With one-shot HSE06 on r2SCAN+rVV10 orbitals and geometries, we obtain for an M-phase (P21/c) Hf0.5Zr0.5O2 (111) film with 5 layers of metal ions and vacuum on both sides (alternating Hf/Zr layers, coverage of 1 HCl per 49 Å² surface cell on each side) (remark: not checked against measurements; sensitive to the arrangement of H) a shift in bulk-based ionization potential from the bare-slab value (averaged over both surfaces) of 0.82 eV. Calculations on a free-standing (101) film of 5 cation layers cut from tetragonal (P42/nmc) ZrO2 (indexed on a 3.6 × 3.6 × 5.2 Å cell, with 3 NH3 taken up on each face per 45 Å² cell) with one-shot HSE06 on r2SCAN+rVV10 orbitals and geometries (remark: not checked against measurements; it may have no barrier to the lower form; sensitive to the arrangement of H; only metastable) yield a shift in bulk-based ionization potential from the bare-slab value (averaged over both surfaces) of -2.03 eV. Calculations on a free-standing (101) film of 8 cation layers cut from polar orthorhombic (Pca21) HfO2 (polar axis c, with 1 × (O replaced by NH) on each face per 36 Å² cell) with one-shot HSE06 on r2SCAN+rVV10 orbitals and geometries (remark: not checked against measurements; it may have no barrier to the lower form; sensitive to the arrangement of H; only metastable) yield a shift in bulk-based ionization potential from the bare-slab value (averaged over both surfaces) of -0.50 eV.